First-principles data

A Cl atom (in Cl3Si; bonded to Si; one of 2 alike) of reacted Si2Cl6 (split into Cl2Si (on Ir and O), Cl3OSi (with O from the slab, on Ir) and Cl (on Ir)) on O-covered Ir(111) (0.25 ML, fcc sites, 2×2) (coverage 0.98 per nm²) was studied in r2SCAN+rVV10 (remark: other products may be lower), where its chlorine–silicon bond length equals 2.01 angstrom and its vertical distance above the highest heavy atom of the adsorbate-free surface equals 4.3 angstrom. A Cl atom (bonded to Si, and to Co of the surface) of intact adsorbed SiMe3Cl on bare Co(0001) (coverage 1.19 per nm²) was studied in r2SCAN+rVV10 (remark: at best metastable, as a reacted form is lower), where its chlorine–silicon bond length equals 2.13 angstrom, its distance from adsorbate Cl to the bonded surface Co atom equals 2.54 angstrom and its vertical distance above the highest heavy atom of the adsorbate-free surface equals 2.6 angstrom. Within r2SCAN+rVV10, a Cl atom (in Cl3Si; bonded to Si, and to Ti of the surface; one of 2 alike) of reacted SiCl4 (split into Cl3Si (on Ti) and Cl (on Ti)) on bare TiN(100) (coverage 0.86 per nm²) (remark: other products may be lower) is found to have a chlorine–silicon bond length of 2.22 angstrom, a distance from adsorbate Cl to the bonded surface Ti atom of 2.66 angstrom and a vertical distance above the highest heavy atom of the adsorbate-free surface of 2.5 angstrom. Within r2SCAN+rVV10, a Cl atom (bonded to Si) of gaseous chlorosilane (SiH3Cl) (isolated molecule) is found to have a chlorine–silicon bond length of 2.05 angstrom. Within r2SCAN+rVV10, a Cl atom (bonded to Si of the surface) of reacted Si2Cl6 (split into Cl5Si2 (on Si) and Cl (on Si)) on bare Si(100), with buckled dimers (p(2×2)) (coverage 0.85 per nm²) (remark: other products may be lower) is found to have a distance from adsorbate Cl to the bonded surface Si atom of 2.08 angstrom and a vertical distance above the highest heavy atom of the adsorbate-free surface of 1.6 angstrom. Within r2SCAN+rVV10, a Cl atom (in Cl2Si; bonded to Si, and to W of the surface) of reacted Si2Cl6 (split into ClSi (on W), Cl2Si (on W) and 3 × Cl (on W)) on bare W(110) (coverage 0.88 per nm²) (remark: other products may be lower) is found to have a chlorine–silicon bond length of 2.30 angstrom, a distance from adsorbate Cl to the bonded surface W atom of 2.58 angstrom and a vertical distance above the highest heavy atom of the adsorbate-free surface of 2.7 angstrom. Within r2SCAN+rVV10, a Cl atom (bonded to Si, and to Al of the surface; one of 2 alike) of intact adsorbed Si2Cl6 on clean α-Al₂O₃(0001) surface (coverage 0.73 per nm²) (remark: at best metastable, as a reacted form is lower) is found to have a chlorine–silicon bond length of 2.07 angstrom, a distance from adsorbate Cl to the bonded surface Al atom of 2.60 angstrom and a vertical distance above the highest heavy atom of the adsorbate-free surface of 2.7 angstrom. Within r2SCAN+rVV10, a Cl atom (in C3H7Cl2Si; bonded to Si, and to Hf of the surface) of reacted Si(nPr)Cl3 (split into C3H7Cl2Si (on Hf and O) and Cl (on Hf)) on OH-terminated m-HfO₂(1̄11) (terminal OH: 2.3 nm⁻², bridging OH: 2.3 nm⁻²) (coverage 0.76 per nm²) (remark: other products may be lower) is found to have a chlorine–silicon bond length of 2.12 angstrom, a distance from adsorbate Cl to the bonded surface Hf atom of 2.84 angstrom and a vertical distance above the highest heavy atom of the adsorbate-free surface of 1.0 angstrom. A Cl atom (bonded to Si, and to Ru of the surface) of intact adsorbed SiH3Cl on clean RuAl(110) (coverage 1.00 per nm²) was studied in r2SCAN+rVV10 (remark: at best metastable, as a reacted form is lower), where its chlorine–silicon bond length equals 2.09 angstrom, its distance from adsorbate Cl to the bonded surface Ru atom equals 2.59 angstrom and its vertical distance above the highest heavy atom of the adsorbate-free surface equals 2.7 angstrom. Within r2SCAN+rVV10, a Cl atom (in Cl4Si2; bonded to Si; one of 4 alike) of reacted Si2Cl6 (split into Cl4Si2 (on O) and 2 × Cl (on Mo)) on Mo(110), with half a layer of O in threefold hollows (2×1) (coverage 0.89 per nm²) (remark: other products may be lower) is found to have a chlorine–silicon bond length of 2.04 angstrom and a vertical distance above the highest heavy atom of the adsorbate-free surface of 2.3 angstrom. A Cl atom (in Cl2HSi; bonded to Si; one of 2 alike) of the adsorbed product of the step N-H* + SiHCl3 → N-SiHCl2* + HCl on β-Si3N4(0001) with 6.0 NH2 and 6.0 NH per nm² (coverage 0.67 per nm²) was studied in r2SCAN+rVV10 (remark: the product may have lower forms), where its chlorine–silicon bond length equals 2.07 angstrom and its vertical distance above the highest heavy atom of the adsorbate-free surface equals 2.3 angstrom. Within r2SCAN+rVV10, a Cl atom (bonded to Si and Co of the surface) of reacted WCl5 (split into Cl2W (on Co and Si), 2 × Cl (on Si) and Cl (on Co and Si)) on CoSi₂(111) (bare, Si-Co-Si termination) (coverage 0.91 per nm²) (remark: other products may be lower) is found to have a distance from adsorbate Cl to the bonded surface Si atom of 2.20 angstrom, a distance from adsorbate Cl to the bonded surface Co atom of 2.37 angstrom and a vertical distance above the highest heavy atom of the adsorbate-free surface of 1.8 angstrom. A Cl atom (in CH3Cl2Si; bonded to Si, and to Ru of the surface; one of 2 alike) of reacted SiMeCl3 (split into CH3Cl2Si (on Ru) and Cl (on Ru)) on uncovered (0001) face of ruthenium (coverage 0.99 per nm²) was studied in r2SCAN+rVV10 (remark: other products may be lower), where its chlorine–silicon bond length equals 2.20 angstrom, its distance from adsorbate Cl to the bonded surface Ru atom equals 2.52 angstrom and its vertical distance above the highest heavy atom of the adsorbate-free surface equals 2.5 angstrom. A Cl atom (in a molecule with no bond to the surface; bonded to Si; accepting 2 H bonds from O) of intact adsorbed SiMe3Cl on amorphous SiO₂ surface with OH at an areal density of 4.1 nm⁻² (coverage 0.69 per nm²) was studied in r2SCAN+rVV10 (remark: one small patch, and a learned potential made the glass; the surface is metastable, as it has a lower form), where its chlorine–silicon bond length equals 2.15 angstrom, its min. accepted H-bond length (H···A, donor O) equals 2.22 angstrom and its vertical distance above the highest heavy atom of the adsorbate-free surface equals -0.7 angstrom. Within r2SCAN+rVV10, a Cl atom (bonded to Si of the surface) of reacted HCl (split into Cl (on Si) and H (on Si)) on pristine (010) facet of Pnma NiSi (smallest lattice constant b) (coverage 0.89 per nm²) (remark: the thin slab distorts; the surface is metastable, as it has a lower form; other products may be lower) is found to have a distance from adsorbate Cl to the bonded surface Si atom of 2.09 angstrom and a vertical distance above the highest heavy atom of the adsorbate-free surface of 2.1 angstrom. Within r2SCAN+rVV10, a Cl atom (in C3H7Cl2Si; bonded to Si) of reacted Si(nPr)Cl3 (split into C3H7Cl2Si (on Cu) and Cl (on Cu)) on bare Cu(111) (coverage 1.14 per nm²) (remark: other products may be lower) is found to have a chlorine–silicon bond length of 2.13 angstrom and a vertical distance above the highest heavy atom of the adsorbate-free surface of 2.8 angstrom.